Computed values

A (110)-oriented surface of W3Cr (space group Fm-3m) (4.4 Å thin film) was studied in r2SCAN+rVV10 (remark: doubtful: it includes the strain energy of another functional's geometry), where its surface energy σ equals 3.58 J m⁻².